Computed values

crystal; space group; system; functional; remark; result
C6H5BrN2; P-1, triclinic; at 1 GPa; DFT-LDA; doubtful; harmonic mean of the directional hole effective masses 3.436 m_0
Fr2NiF6; Fm-3m; -0.75% biaxial strain in the (001) plane; BEEF-vdW; -; harmonic mean of the directional hole effective masses 3.778 m_0
Ga1 Li1 Na1 S4 Sb1; P2/m, monoclinic; on the lattice of NaLiScSbS4; r2SCAN meta-GGA; -; harmonic mean of the directional hole effective masses 0.600 m_0
LaAuO2; Pnnm; +0.5% biaxial strain in the (010) plane; r2SCAN meta-GGA; doubtful; harmonic mean of the directional hole effective masses 1.042 m_0
C14H4Se12; P21; -; mTASK; -; harmonic mean of the directional hole effective masses 1.173 m_0
Au2 Mg1 S4 Si1; I-42m, tetragonal; -; DFT-LDA; -; harmonic mean of the directional hole effective masses 0.312 m_0
Li7 O6 Ta1; R3, rhombohedral; -0.5% biaxial strain in the (10-10) plane; DFT (PBEsol); -; "harmonic mean of the directional hole effective masses 1.142 m_0; E_strained − E_unstrained 0.377 meV/atom; direction-averaged in-plane stress σip (positive for tension) -0.946 GPa"
Ba2 Nb1 O6 Tl1; R-3, rhombohedral; +1.6% uniaxial strain along [0001]; HSE06 hybrid DFT; doubtful; harmonic mean of the directional hole effective masses 0.670 m_0
vacancy-ordered double perovskite Rb2SeBr6; Fm-3m, cubic; -; LAK; -; harmonic mean of the directional hole effective masses 1.851 m_0
ordered Ga0.875Al0.125Te0.25Se0.75; P3m1, trigonal; +1% uniaxial strain along [1-100]; r2SCAN+D3(BJ); -; "harmonic mean of the directional hole effective masses 0.329 m_0; E_strained − E_unstrained 0.639 meV/atom; uniaxial stress σ (positive in tension) 0.866 GPa"
As4 Ga7 P3; R3m, rhombohedral; -; DFT (PBEsol); -; harmonic mean of the directional hole effective masses 0.145 m_0
F2 H2 Sn1; C2/c, monoclinic; at 4 GPa; rev-vdW-DF2; -; harmonic mean of the directional hole effective masses 0.719 m_0
C10H11NTe; P-1, triclinic; -; DFT-LDA; -; harmonic mean of the directional hole effective masses 3.210 m_0
AgCd2AlSe4; I-42m; -; TASK; doubtful; harmonic mean of the directional hole effective masses 0.738 m_0
SeS; P1; +3% biaxial strain in the (001) plane, other dimensions held; rev-vdW-DF2; doubtful: it relaxed to a cell whose proportions differ from the given one's by over 8%; "harmonic mean of the directional hole effective masses 0.541 m_0; E_strained − E_unstrained 3.222 meV/atom; direction-averaged in-plane stress σip (positive for tension) 0.733 GPa"
C28H32CdO9; C2, monoclinic; at 3 GPa; rVV10; doubtful; harmonic mean of the directional hole effective masses 5.549 m_0
Al2 C6 Cl10 N2 S4; P-1, triclinic; +2% uniaxial strain along [001]; r2SCAN+D4; doubtful; harmonic mean of the directional hole effective masses 3.451 m_0
C8H12S4; P-1, triclinic; -; HSE06+D3; doubtful; harmonic mean of the directional hole effective masses 2.231 m_0
C26H34N4; P-1, triclinic; at 1 GPa; SCC-DFTB+LJ (tight binding); doubtful; harmonic mean of the directional hole effective masses 4.984 m_0
Be1 Ga2 Te4; I-4, tetragonal; +2% biaxial strain in the (001) plane; r2SCAN meta-GGA; doubtful: the result may have an error that comes from the set-up or the analysis; harmonic mean of the directional hole effective masses 0.303 m_0
ordered KSbS0.5Se1.5; P1, triclinic; at 8 GPa; r2SCAN meta-GGA; -; harmonic mean of the directional hole effective masses 0.506 m_0
InGa5BN7; R3m; -; r2SCAN meta-GGA; -; harmonic mean of the directional hole effective masses 0.608 m_0
Hg2Cd5S7; I-4m2; -; DFT-LDA; -; harmonic mean of the directional hole effective masses 0.232 m_0
wolframite-type zinc tungstate; -; on the lattice of MnWO4; WC; doubtful; harmonic mean of the directional hole effective masses 1.988 m_0